Computed values

1. ErTaIr₆(111) surface (P4/mmm, tetragonal): r²SCAN work function Φ 4.4 eV
2. Mg2Pd5P2 (P4/mmm), (112) surface: GGA-PBEsol work function Φ 4.7 eV
3. ZrReSi (P4/nmm), (001) surface: r²SCAN work function Φ 3.2 eV
4. Ta₅Ga₂N(118) surface (I4/mmm, tetragonal): r²SCAN work function Φ 4.0 eV
5. NbW9 (R-3m), (0001) surface: r²SCAN work function Φ 3.7 eV
6. Cr₅B₆(111) surface (Cmmm, orthorhombic): r²SCAN work function Φ 5.1 eV
7. ZrNi₃Be₂(100) surface (Cmmm, orthorhombic), without spin polarization: LDA work function Φ 4.6 eV
8. Er2Ir6B (Fm-3m), (311) surface: GGA-PBEsol work function Φ 4.4 eV
9. Tc₄N(100) surface (P2/m, monoclinic): r²SCAN work function Φ 5.0 eV
10. V₄N(022̄3) surface (P3₁21, trigonal): r²SCAN work function Φ 4.3 eV
11. Ti₂Ir₅Ga(101) surface (P4/mmm, tetragonal): r²SCAN work function Φ 4.8 eV
12. Zr₃P(201) surface (Pnma, orthorhombic): GGA-PBEsol work function Φ 3.7 eV
13. CoNi(011) surface (Pmma, orthorhombic): GGA-PBEsol work function Φ 5.0 eV
14. Ta4Ga2N (P4/mmm), (103) surface: r²SCAN work function Φ 4.7 eV
15. LuRu₂Ga(210) surface (Fm3̄m, cubic): r²SCAN work function Φ 3.5 eV
16. HoCoNi₂Be₂(021) surface (Cmmm, orthorhombic): r²SCAN work function Φ 4.2 eV
17. Ti3P (Pnma), (110) surface: GGA-PBEsol work function Φ 4.0 eV
18. Ti6IrGa (Pm-3), (321) surface: GGA-PBEsol work function Φ 3.7 eV
19. Sr₇In₃O₂(100) surface (Cmmm, orthorhombic): r²SCAN work function Φ 2.6 eV